Hf substituting for Ta (HfTa) in TaWGe in P31m (1 of 9 replaced) was studied in PBEsol, where its ΔE_sub equals -0.62 eV.
Within LDA, In substituting for Pt (InPt) in sudovikovite (PtSe2) (1 of 9 replaced) (remark: doubtful: it includes the strain energy of another functional's geometry) is found to have a ΔE_sub of 0.44 eV.
Within r2SCAN+SOC, W substituting for Ta (WTa) in SrTa3O6 in R3m (1 of 15 replaced) is found to have a ΔE_sub of 2.24 eV.
Al substituting for Si (AlSi) (site 6 of 14) in ordered Ge0.125Si0.875 in P1 (1 of 28 replaced) was studied in vdW-DF3-opt1 (remark: doubtful: it includes the strain energy of another functional's geometry), where its ΔE_sub equals 0.58 eV.
Within SevenNet-l3i5 (machine-learned potential), Re substituting for Nb (ReNb) in 1T-NbSe2 (1 of 9 replaced) (remark: doubtful: it includes the strain energy of another functional's geometry) is found to have a ΔE_sub of 1.65 eV.
Within r2SCAN+D3(BJ), Hf substituting for Sc in ScIn2N3 in P-3m1 (1 in 4) is found to have a ΔE_sub of 1.33 eV.
Cl substituting for C in TaMo3CN3 in P3m1 (1 in 4) was studied in rMS-RPBEl (remark: doubtful: it includes the strain energy of another functional's geometry), where its ΔE_sub equals 4.10 eV.
Sb substituting for Ir (next to 3 Ir and 7 Si) in Ir4Si5 in P21/m (1 in 16) was studied in MS-B86bl (remark: doubtful: it includes the strain energy of another functional's geometry), where its ΔE_sub equals 4.65 eV.